With DFT-LDA, we obtain for wurtzite Al$_{0.75}$Sc$_{0.25}$N alloyed with Ca at 2.08% of the metal sites and O at 2.08% of the non-metal sites (unstressed, one Al$_{35}$Sc$_{12}$CaN$_{47}$O SQS, uniform polarity inversion across the flat-layer hexagonal state) (remark: not checked against measurements) a switching barrier of 88.6 meV per formula unit, an energy of the reversed state relative to the start, with the dopants left in place of 11.4 meV per formula unit and a spontaneous polarization (half the charge switched along c) of 114.7 μC/cm².
Calculations on (Be, Ge)-codoped w-GaN with Be on 4.17% and Ge on 4.17% of cation sites (zero stress, single Ga$_{44}$Be$_{2}$Ge$_{2}$N$_{48}$ SQS, lowest-energy unconstrained switching path found, 48 f.u. reversed) with DFT (PBEsol) (remark: not checked against measurements) yield a switching barrier of 110.7 meV per formula unit.
With r2SCAN meta-GGA, we obtain for cation-codoped polar orthorhombic HfO$_{2}$ containing Al (3.12% of cation sites) and P (3.12% of cation sites) (zero pressure, single Hf$_{30}$AlPO$_{64}$ SQS realization, uniform (no nucleation or domain walls) switching via Pbcm with through-plane O displacement past the cations) (remark: not checked against measurements; a more distorted form of the stress-free polar phase is lower) a switching barrier of 177.1 meV per formula unit, an energy of the reversed state relative to the start, with the dopants left in place of -2.6 meV per formula unit and a spontaneous polarization (half the charge switched along c) of 79.1 μC/cm².
Calculations on polar orthorhombic (Pca21) ZrO2 with La on 6.25% of the cation sites and compensating vacancies on 1.56% of the O sites ((111) film at +1% biaxial strain, one quasi-random Zr30La2O63 cell, uniform polarization reversal through the tetragonal structure) with r²SCAN+rVV10 (remark: not checked against measurements; the tetragonal structure is distorted) yield a switching barrier of 43.1 meV per formula unit, an energy of the reversed state relative to the start, with the dopants left in place of 37.0 meV per formula unit, a spontaneous polarization (half the charge switched along c) of 43.7 μC/cm² and a spontaneous polarization (normal to the film) of 25.1 μC/cm².
Calculations on wurtzite ZnO with Ga on 12.5% of the cation sites and compensating vacancies on 6.25% of the cation sites (stress-free, one quasi-random Zn39Ga6O48 cell, lowest unconstrained path found for polarization reversal in 48 formula units) with HSE06 on r²SCAN+rVV10 geometries (remark: not checked against measurements) yield a switching barrier of 45.0 meV per formula unit.
Calculations on (Mg, Hf)-codoped w-GaN with Mg on 16.7% and Hf on 16.7% of cation sites (biaxially strained (-2%) (0001) film, single Ga$_{32}$Mg$_{8}$Hf$_{8}$N$_{48}$ SQS, coherent polarization reversal through the layered hexagonal phase) with DFT-LDA (remark: not checked against measurements) yield a switching barrier of 459.6 meV per formula unit, an energy of the reversed state relative to the start, with the dopants left in place of -1.5 meV per formula unit and a spontaneous polarization (half the charge switched along c) of 132.8 μC/cm².
Calculations on (Be, Zr)-codoped w-AlN with Be on 16.7% and Zr on 16.7% of cation sites (zero stress, single Al$_{32}$Be$_{8}$Zr$_{8}$N$_{48}$ SQS, lowest-energy unconstrained switching path found, 48 f.u. reversed) with HSE06 on r²SCAN+rVV10 geometries (remark: not checked against measurements) yield a switching barrier of 37.4 meV per formula unit.
Calculations on polar orthorhombic HfO$_{2}$ (space group 29) with a cation-site Sn fraction of 6.25% (ε = +2% (biaxial), (111) film, Hf$_{30}$Sn$_{2}$O$_{64}$ SQS supercell, uniform P reversal, oxygen moving across the cation planes via a Pbcm structure) with DFT (PBEsol) (remark: not checked against measurements) yield a switching barrier of 187.5 meV per formula unit, an energy of the reversed state relative to the start, with the dopants left in place of 4.4 meV per formula unit and a spontaneous polarization (half the charge switched along c) of 73.5 μC/cm².
Calculations on polar o-HfO$_{2}$ with 6.25% of the cations replaced by Pr and 1.56% of the O sites left vacant as compensation (zero stress, single Hf$_{30}$Pr$_{2}$O$_{63}$ SQS, lowest-energy unconstrained switching path found, 32 f.u. reversed) with r2SCAN meta-GGA (remark: not checked against measurements) yield a switching barrier of 51.3 meV per formula unit.
Calculations on polar o-Hf$_{0.5}$Zr$_{0.5}$O$_{2}$ with 3.12% of the cations replaced by Ba and 1.56% of the O sites left vacant as compensation (+1% biaxially strained (001) film, disorder represented by a single Zr$_{16}$Hf$_{15}$BaO$_{63}$ SQS, concerted polarization flip along the tetragonal pathway) with HSE06 on r²SCAN+rVV10 geometries (remark: not checked against measurements; the tetragonal structure is distorted) yield a switching barrier of 51.4 meV per formula unit.
Calculations on cation-codoped polar orthorhombic Hf$_{0.5}$Zr$_{0.5}$O$_{2}$ containing Al (6.25% of cation sites) and Ta (6.25% of cation sites) (0% biaxially strained (001) film, disorder represented by a single Hf$_{14}$Zr$_{14}$Al$_{2}$Ta$_{2}$O$_{64}$ SQS, concerted polarization flip along the tetragonal pathway) with HSE06 on r²SCAN+rVV10 geometries (remark: not checked against measurements; the tetragonal structure is distorted) yield a switching barrier of 34.4 meV per formula unit.
With HSE06 on r²SCAN+rVV10 geometries, we obtain for (Li, Sc)-codoped w-ZnO with Li on 16.7% and Sc on 16.7% of cation sites (unstressed, one Zn$_{32}$Li$_{8}$Sc$_{8}$O$_{48}$ SQS, uniform polarity inversion across the flat-layer hexagonal state) (remark: not checked against measurements) a switching barrier of 33.1 meV per formula unit.
With DFT (PBEsol), we obtain for polar orthorhombic (Pca21) HfO2 with N on 3.12% of the anion sites and compensating vacancies on 1.56% of the O sites ((001) film at 0% biaxial strain, Hf32O61N2 cell, lowest unconstrained path found for polarization reversal in 32 formula units) (remark: not checked against measurements; the path passes a structure below both polar states) a switching barrier of 40.0 meV per formula unit.
Calculations on polar orthorhombic (Pca21) ZrO2 with Zn on 3.12% of the cation sites and compensating vacancies on 1.56% of the O sites ((001) film at -2% biaxial strain, one quasi-random Zr31ZnO63 cell, uniform polarization reversal with oxygen crossing the cation planes, through Pbcm) with HSE06 on r²SCAN+rVV10 geometries (remark: not checked against measurements) yield a switching barrier of 140.5 meV per formula unit.
With HSE06 on r²SCAN+rVV10 geometries, we obtain for polar o-ZrO$_{2}$ with 6.25% of the cations replaced by Er and 1.56% of the O sites left vacant as compensation (ε = -2% (biaxial), (001) film, Zr$_{30}$Er$_{2}$O$_{63}$ SQS supercell, uniform P reversal, oxygen moving across the cation planes via a Pbcm structure) (remark: not checked against measurements) a switching barrier of 149.2 meV per formula unit.
Calculations on (Li, Ta)-codoped w-GaN with Li on 12.5% and Ta on 12.5% of cation sites (zero stress, single Ga$_{36}$Li$_{6}$Ta$_{6}$N$_{48}$ SQS, lowest-energy unconstrained switching path found, 48 f.u. reversed) with HSE06 on r²SCAN+rVV10 geometries (remark: not checked against measurements) yield a switching barrier of 57.5 meV per formula unit.
With DFT-LDA, we obtain for polar orthorhombic (Pca21) ZrO2 with Ba on 6.25% of the cation sites and W on 6.25% of the cation sites (stress-free, one quasi-random Zr28Ba2W2O64 cell, uniform polarization reversal with oxygen crossing the cation planes, through Pbcm) (remark: not checked against measurements) a switching barrier of 103.2 meV per formula unit, an energy of the reversed state relative to the start, with the dopants left in place of 0.1 meV per formula unit and a spontaneous polarization (half the charge switched along c) of 70.0 μC/cm².
With DFT (PBEsol), we obtain for wurtzite AlN with Mg on 16.7% of the cation sites and Zr on 16.7% of the cation sites ((0001) film at -1% biaxial strain, one quasi-random Al32Mg8Zr8N48 cell, uniform polarization reversal through the layered hexagonal structure) (remark: not checked against measurements) a switching barrier of 284.6 meV per formula unit, an energy of the reversed state relative to the start, with the dopants left in place of -5.8 meV per formula unit and a spontaneous polarization (half the charge switched along c) of 119.8 μC/cm².
Calculations on Pca2₁ ZrO$_{2}$ with 6.25% Y on cation sites and 3.12% Cl on anion sites (zero pressure, single Zr$_{30}$Y$_{2}$O$_{62}$Cl$_{2}$ SQS realization, uniform (no nucleation or domain walls) switching via Pbcm with through-plane O displacement past the cations) with r²SCAN+rVV10 (remark: not checked against measurements) yield a switching barrier of 106.3 meV per formula unit, an energy of the reversed state relative to the start, with the dopants left in place of 1.6 meV per formula unit and a spontaneous polarization (half the charge switched along c) of 62.1 μC/cm².
Calculations on polar orthorhombic (Pca21) HfO$_{2}$ with N on 1.56% of the anion sites and H on 1.56% of the anion sites (Hf$_{32}$O$_{62}$NH simulation cell under stress-free conditions, homogeneous 180° switching with the roles of the ferroelectric and spacer layers reversed) with r2SCAN meta-GGA (remark: not checked against measurements; another path to the same state is lower) yield a switching barrier of 76.9 meV per formula unit.
Calculations on (Ca, Si)-codoped w-GaN with Ca on 8.33% and Si on 8.33% of cation sites (biaxially strained (+2%) (0001) film, single Ga$_{40}$Ca$_{4}$Si$_{4}$N$_{48}$ SQS, coherent polarization reversal through the layered hexagonal phase) with HSE06 on r²SCAN+rVV10 geometries (remark: not checked against measurements) yield a switching barrier of 458.6 meV per formula unit.
With DFT (PBEsol), we obtain for wurtzite GaN with Ca on 8.33% of the cation sites and Hf on 8.33% of the cation sites ((0001) film at -2% biaxial strain, one quasi-random Ga40Ca4Hf4N48 cell, lowest unconstrained path found for polarization reversal in 48 formula units) (remark: not checked against measurements) a switching barrier of 102.5 meV per formula unit.
Calculations on polar orthorhombic (Pca21) HfO2 with Tb on 6.25% of the cation sites and compensating vacancies on 1.56% of the O sites (stress-free, one quasi-random Hf30Tb2O63 cell, uniform polarization reversal with the polar and spacer layers swapping roles) with r²SCAN+rVV10 (remark: not checked against measurements; another path to the same state is lower) yield a switching barrier of 94.6 meV per formula unit.
Calculations on polar o-Hf$_{0.5}$Zr$_{0.5}$O$_{2}$ with 3.12% of the cations replaced by Zn and 1.56% of the O sites left vacant as compensation ((111) film, +2% biaxial strain, Zr$_{16}$Hf$_{15}$ZnO$_{63}$ SQS cell, homogeneous polarization switching with polar and spacer layers interchanged) with DFT (PBEsol) (remark: not checked against measurements; another path to the same state is lower) yield a switching barrier of 65.0 meV per formula unit.
With DFT-LDA, we obtain for polar orthorhombic (Pca21) Hf0.5Zr0.5O2 with Y on 6.25% of the cation sites and P on 6.25% of the cation sites (stress-free, one quasi-random Hf14Zr14Y2P2O64 cell, uniform polarization reversal with oxygen crossing the cation planes, through Pbcm) (remark: not checked against measurements) a switching barrier of 139.5 meV per formula unit, an energy of the reversed state relative to the start, with the dopants left in place of 11.0 meV per formula unit and a spontaneous polarization (half the charge switched along c) of 78.5 μC/cm².
Calculations on polar o-Hf$_{0.5}$Zr$_{0.5}$O$_{2}$ with 6.25% of the cations replaced by Lu and 1.56% of the O sites left vacant as compensation ((111) film, 0% biaxial strain, Hf$_{15}$Zr$_{15}$Lu$_{2}$O$_{63}$ SQS cell, homogeneous polarization switching with polar and spacer layers interchanged) with DFT-LDA (remark: not checked against measurements) yield a switching barrier of 45.2 meV per formula unit, an energy of the reversed state relative to the start, with the dopants left in place of 15.5 meV per formula unit and a spontaneous polarization (half the charge switched along c) of 51.9 μC/cm².
With DFT (PBEsol), we obtain for (Mg, Si)-codoped w-Al$_{0.67}$Sc$_{0.33}$N with Mg on 4.17% and Si on 4.17% of cation sites (unstressed, one Al$_{28}$Sc$_{16}$Si$_{2}$Mg$_{2}$N$_{48}$ SQS, uniform polarity inversion across the flat-layer hexagonal state) (remark: not checked against measurements) a switching barrier of 55.1 meV per formula unit, an energy of the reversed state relative to the start, with the dopants left in place of 3.7 meV per formula unit and a spontaneous polarization (half the charge switched along c) of 109.9 μC/cm².
Calculations on wurtzite ZnO with Al on 12.5% of the cation sites and compensating vacancies on 6.25% of the cation sites (stress-free, one quasi-random Zn39Al6O48 cell, uniform polarization reversal through the layered hexagonal structure) with HSE06 on r²SCAN+rVV10 geometries (remark: not checked against measurements) yield a switching barrier of 80.2 meV per formula unit.
Calculations on (Sr, Zr)-codoped w-GaN with Sr on 4.17% and Zr on 4.17% of cation sites (unstressed, one Ga$_{44}$Sr$_{2}$Zr$_{2}$N$_{48}$ SQS, uniform polarity inversion across the flat-layer hexagonal state) with HSE06 on r²SCAN+rVV10 geometries (remark: not checked against measurements) yield a switching barrier of 429.9 meV per formula unit.
With r2SCAN meta-GGA, we obtain for cation-codoped polar orthorhombic HfO$_{2}$ containing Mg (6.25% of cation sites) and Mo (6.25% of cation sites) (stress-free, one SQS (Hf$_{28}$Mg$_{2}$Mo$_{2}$O$_{64}$), homogeneous switching, polar layers become spacers and spacers become polar) (remark: not checked against measurements; another path to the same state is lower) a switching barrier of 41.7 meV per formula unit.
Calculations on cation-codoped polar orthorhombic Hf$_{0.5}$Zr$_{0.5}$O$_{2}$ containing Sr (6.25% of cation sites) and Ta (12.5% of cation sites) (stress-free, one SQS (Hf$_{13}$Zr$_{13}$Ta$_{4}$Sr$_{2}$O$_{64}$), homogeneous switching, polar layers become spacers and spacers become polar) with HSE06 on r²SCAN+rVV10 geometries (remark: not checked against measurements; may be too low, as this method's own top may lie elsewhere; another path to the same state is lower) yield a switching barrier of 17.9 meV per formula unit.
Calculations on polar orthorhombic ZrO$_{2}$ (space group 29) with a cation-site Sn fraction of 6.25% ((001) film, 0% biaxial strain, Zr$_{30}$Sn$_{2}$O$_{64}$ SQS cell, homogeneous polarization switching with polar and spacer layers interchanged) with r²SCAN+rVV10 (remark: not checked against measurements) yield a switching barrier of 39.2 meV per formula unit, an energy of the reversed state relative to the start, with the dopants left in place of 0.0 meV per formula unit and a spontaneous polarization (half the charge switched along c) of 51.5 μC/cm².